According to G0W0 with spin-orbit coupling, LiInSe2 in Pna21 has a calculated VBM–CBM gap of 3.05 eV. Measurements on it find a band gap of 2.86 eV (orthorhombic, direct).
According to hybrid DFT (HSE06), AgCuCdSiTe4 in I-4 has a calculated VBM–CBM gap of 1.16 eV.
At the DFT (r2SCAN) level, La2SeF4 in R-3m shows a calculated VBM–CBM gap of 3.39 eV.
At the HSE06+D3 level, ScSbSe3 in Pnma shows a calculated VBM–CBM gap of 1.56 eV.